{"compound": "TaTi₃N₄", "space_group": "P3̄m1, #164", "system": "Ta_{Ti}⁰ defect (site 2 of 2), pure-element reservoirs, 32-atom supercell", "method": "GGA-PBE", "formation energy [eV]": 1.41}
{"compound": "potassium zirconate", "space_group": "Pnma, #62", "system": "Ca_{K} defect, on 1 of 8 sublattice sites", "method": "MACE-MPA-0+D3(BJ) (machine-learned potential)", "substitution energy [eV]": -0.78}
{"compound": "aluminum antimonide", "system": "Pb_{Al} defect, doped with 6.25% lead", "method": "GGA-PBEsol", "lattice constant a [Å]": 6.212, "mean distance from the doped site to its 4 nearest neighbours [Å]": 2.941, "change in volume per atom [%]": 2.124}
{"compound": "VSnS2Se2", "space_group": "Pm", "system": "sheet, 1 layer", "method": "PBE+D3(BJ)", "mean distance to the nearest neighbour [Å]": 2.452, "height between the outermost atoms [Å]": 2.992, "lattice constant a [Å]": 3.458, "lattice constant b [Å]": 6.475}
{"compound": "indium", "space_group": "P6₃/mmc, #194", "system": "(0001) face, 19.0 Å thin film", "method": "PBEsol+SOC", "remark": "doubtful: it includes the strain energy of another functional's geometry", "surface energy [J/m2]": 0.43, "lab value": "In (I4/mmm): mean surface energy = 0.63 J/m² (generally measured just below melting point)"}
{"compound": "BaSrCuO₃", "space_group": "Imm2, #44", "system": "(010) face, 4.0 Å thin film", "method": "GGA-PBE", "density of states within about 0.2 eV of the Fermi level [states/eV per atom]": 0.739}
{"compound": "aluminum niobate", "space_group": "Pnc2, #30", "system": "(010) face, 11.5 Å thin film", "method": "HSEsol", "theoretical band gap [eV]": 4.47}
{"compound": "MgPbSSe", "space_group": "R3m, #160", "method": "GGA-PBE", "remark": "without LO-TO splitting", "highest zone-center phonon frequency [cm-1]": 223}
{"compound": "Mg₂Zn₂SeTe₃", "space_group": "Pmm2, #25", "method": "PET-OMAD-S+D3(BJ) (machine-learned potential)", "formation energy [eV/atom]": -0.59}
{"compound": "GaAlN2", "space_group": "P3m1", "method": "PET-OMAD-S (machine-learned potential)", "volume [Å³/atom]": 10.9}
{"compound": "Al₂In₂BP₅", "space_group": "Cm, #8", "method": "HSE06@PBE", "theoretical band gap [eV]": 1.55}
{"compound": "Ga3PAsSb", "space_group": "Imm2", "system": "(100) surface, 4.0 Å film", "method": "DFT-LDA", "surface energy [J/m2]": 0.64}
{"compound": "Hf5Ga3", "space_group": "P63/mcm", "system": "neutral Hf vacancy (15-fold site), 32-atom cell", "method": "GGA-PBE", "mean outward shift of the defect site's first shell of neighbours [Å]": -0.011, "largest shift of a host atom [Å]": 0.332}
{"compound": "V₂CoNi₃Sn₂", "space_group": "Pn3̄m, #224", "method": "AM05", "remark": "doubtful: it includes the strain energy of another functional's geometry", "formation energy [eV/atom]": -0.13}
{"compound": "Zr₂Pt₃S₃Se₇", "space_group": "P3m1, #156", "system": "V_{Zr}⁰ defect (next to 6 Se), cell size N_atoms = 45", "method": "r2SCAN+D3(BJ)", "density of states within about 0.4 eV of the Fermi level [states/eV per atom]": 0.263}
{"compound": "silicon carbide", "space_group": "I4̄m2, #119", "system": "B_{C} defect, 6.25% B-doped, under +0.5% (001) epitaxial strain", "method": "PBE+D3(BJ)", "remark": "doubtful", "net spin moment of the cell [μB]": 0.130, "largest spin moment on one atom [μB]": 0.019}
{"compound": "In₃AlAsP₂Sb", "space_group": "Ima2, #46", "method": "DFT-LDA", "energy of mixing from In3AlP3Sb and In3AlAs3Sb in the Amm2 structure [meV/atom]": 2.203}
{"compound": "magnesium silicide", "space_group": "Fm3̄m, #225", "system": "(111) face, 18.3 Å thin film", "method": "GGA-PBEsol", "mean distance to the nearest neighbour [Å]": 2.715, "distance between the film's outermost nuclei [Å]": 16.06, "shortest distance between two atoms [Å]": 2.668}
{"compound": "Ni₃Cu₃Sn₂", "space_group": "P6̄m2, #187", "system": "Ag_{Cu} defect, doped with 16.7% silver", "method": "GGA-PBEsol", "lattice constant a [Å]": 5.363, "lattice constant c [Å]": 4.272, "mean distance from the doped site to its 12 nearest neighbours [Å]": 2.694, "change in volume per atom [%]": 2.768}
{"compound": "B3NP2", "space_group": "Imm2", "system": "(100) surface, 9.0 Å film", "method": "vdW-DF-cx", "ionization energy [eV]": 5.70}
{"compound": "sodium chromate", "space_group": "Cmcm, #63", "method": "r²SCAN", "hole mass (harmonic mean over directions) [m_e]": 3.331}
{"compound": "GaAlS₃", "space_group": "C2/m, #12", "system": "(010) face, 3.6 Å thin film", "method": "GGA-PBEsol", "electron affinity [eV]": 4.19}
{"compound": "cubic zinc sulfide", "system": "As_{S} defect, on 1 of 16 sublattice sites", "method": "GGA-PBEsol", "remark": "doubtful", "substitution energy [eV]": 2.63}
{"compound": "vanadium monoselenide", "space_group": "P6₃/mmc, #194", "system": "(112̄0) face, 3.6 Å thin film", "method": "r2SCAN+rVV10", "remark": "not the ground state", "net magnetic moment [μB/atom]": 1.49}